DFT results

Formula; Space group; Method; Result
GaPO3S; P1, triclinic; r2SCAN meta-GGA; "elastic constant (C45) 4.0 GPa; elastic constant (C46) -1.3 GPa; elastic constant (C56) 7.4 GPa"
BaCo2V2O8; R-3; r2SCAN+U; "elastic constant (C11) 174 GPa; elastic constant (C12) 79.2 GPa; elastic constant (C13) 47.6 GPa; elastic constant (C33) 70.5 GPa; elastic constant (C44) 45.8 GPa; elastic constant (C14) -8.0 GPa"